Simulation summary

* ordered SnS1.5Se0.5, 2D sheet, uniaxial Δa/a0 = +6%, with a the shortest lattice vector: r²SCAN ionization potential 6.94 eV
* In2GaSb3Te9, sheet: HSE06@PBE (remark: doubtful: the step to a band edge, which was taken from another method's bands, may not hold here) ionization potential 5.00 eV
* Sb4Se3Te3, sheet, +2.25% uniaxial strain along a shortest lattice vector, other dimensions held: HSE06@PBE ionization potential 5.50 eV
* Y2Te2S, sheet, on the lattice of Bi2Te2S: PBE+rVV10L ionization potential 5.88 eV